First-principles data

Ta4N3 (I4/mmm), point defect C_i, under 1 bar each of CH4 and H2, if no compound forms
functional: r2SCAN+rVV10 on rescaled r2SCAN geometries
remark: not checked against measurements; beyond the dilute limit, so only a formal value
log10 of the solubility in C atoms per host atom (100 °C): -1.2
log10 of the solubility in C atoms per host atom (400 °C): 1.3
log10 of the solubility in C atoms per host atom (800 °C): 2.6

RhSi (Pnma), point defect C_i, under 1 bar each of CH4 and H2, if no compound forms
functional: r2SCAN
remark: not checked against measurements
log10 of the solubility in C atoms per host atom (100 °C): -51.4
log10 of the solubility in C atoms per host atom (400 °C): -26.2
log10 of the solubility in C atoms per host atom (800 °C): -14.2

Co (P63/mmc), interstitial C, ferromagnetic, under 1 bar each of CH4 and H2, if no compound forms
functional: r2SCAN on rescaled RPBE geometries
remark: the same calculation in RPBE missed its lab check on heats of solution; this functional tends to overestimate metals' moments
log10 of the solubility in C atoms per host atom (100 °C): -23.3
log10 of the solubility in C atoms per host atom (400 °C): -10.6
log10 of the solubility in C atoms per host atom (800 °C): -4.5